one-shot HSE06 on r²SCAN+rVV10 orbitals and geometries gives a free-standing (112) slab of tetragonal (P42/nmc) Hf0.5Zr0.5O2 with 8 cation layers (indexing cell 3.6 × 3.6 × 5.2 Å, alternate-plane Hf/Zr order, substitution per face: 3 NH for O per 37 Å²) (remark: not checked against measurements; sensitive to the arrangement of H; the k-mesh can miss a band edge) a bulk-referenced electron affinity (average of the two surfaces) of 0.24 eV.

one-shot HSE06 on r²SCAN+rVV10 orbitals and geometries gives a free-standing (001) slab of tetragonal (P42/nmc) ZrO2 with 6 cation layers (indexed with a = 3.6 Å, b = 3.6 Å, c = 5.2 Å, O adatoms in a peroxo configuration, 2 per 26 Å² cell on each face) (remark: not checked against measurements; the k-mesh can miss a band edge) a bulk-referenced electron affinity (average of the two surfaces) of 3.25 eV.